Calculated properties

[CHGNet 0.3.0+D3(BJ) (machine-learned potential)] anatase (TiO₂), +3% biaxial (001) strain at constant perpendicular cell length: E_strain = 26.55 meV per atom, mean biaxial stress (tension positive) = 11.69 GPa
[PET-OMat-S (machine-learned potential)] In5PAs2Sb2 (R3m), +3% biaxial strain in the (0001) plane: E_strain = 15.04 meV per atom, mean biaxial stress (tension positive) = 2.469 GPa
[PET-OMat-S (machine-learned potential)] In₆Se₇ (P2₁/m), -0.8% strain applied along the [010] axis: E_strain = 0.293 meV per atom, uniaxial normal stress (compression negative) = -0.435 GPa
[PET-OMat-S (machine-learned potential)] HfSnS2Se2, sheet, -1.5% biaxial strain in its plane: E_strain = 4.436 meV per atom, avg. in-plane σ2D (tension > 0) = -1.201 N/m
[r2SCAN+D3(BJ)] Janus SnSSe (P3m1), -0.5% (0001) biaxial strain: E_strain = 0.594 meV per atom, mean biaxial stress (tension positive) = -0.753 GPa
[SevenNet-l3i5+D3(BJ) (machine-learned potential)] Pb₃Zr₂TiO₉ (Amm2), -1.5% (001) biaxial strain: E_strain = 5.039 meV per atom, mean biaxial stress (tension positive) = -3.847 GPa
[vdW-DF-cx] Mg3ZnO4 (P4/mmm), -2.4% uniaxial strain along [001]: E_strain = 4.498 meV per atom, uniaxial normal stress (compression negative) = -6.540 GPa
[PET-OMat-S (machine-learned potential)] LaPd₂ (P6/mmm), -2% (0001) biaxial strain: E_strain = 10.21 meV per atom, mean biaxial stress (tension positive) = -3.762 GPa
[DFT (r2SCAN)] ordered Sn₀.₂₅Si₀.₇₅ (Pmn2₁), sheared by +1.8% between the [010] and [100] axes: E_strain = 0.939 meV per atom, τ_shear = 0.715 GPa
[PET-OMAD-S (machine-learned potential)] ordered Hf₀.₄Zr₀.₆N (R3̄m), +2.4% strain applied along the [11̄00] axis: E_strain = 5.964 meV per atom, uniaxial normal stress (compression negative) = 6.689 GPa
[optB86b-vdW] Be (P6₃/mmc), +1.6% (0001) biaxial strain (remark: doubtful): E_strain = 3.983 meV per atom
[AM05] rutile GeO₂ (P4₂/mnm), +1% (001) biaxial strain: E_strain = 1.984 meV per atom, mean biaxial stress (tension positive) = 3.144 GPa